Simulation summary

MnFe$_2$Ni (110) in P4mm, 3.4 Å film by r2SCAN => work function Φ 4.48 eV
Sc3Pd2Cu in P4/mmm, (110) surface, 6.9 Å film by PBEsol => work function Φ 3.61 eV
Rb$_2$WF$_4$Cl$_2$ (010) in C2/m, 6.2 Å film by PBEsol => work function Φ 2.42 eV
ZrNiCuAl (110) in F$\bar{4}$3m, 8.6 Å film by r2SCAN => work function Φ 3.96 eV
AuAg$_8$ (110) in I4/mmm, 6.1 Å film by PBEsol => work function Φ 4.43 eV
PtPd6Au2 in C2/m, (001) surface, 15.8 Å film by PBEsol => work function Φ 5.23 eV
Ba$_2$SrAg (11$\bar{2}$0) in R3m, 6.8 Å film by HSE06 => work function Φ 2.44 eV
Ni3AsS, (010) film, about 13 Å thick (on the ordered crystal's own axes), with Se for the outermost S by r2SCAN => work function Φ 4.72 eV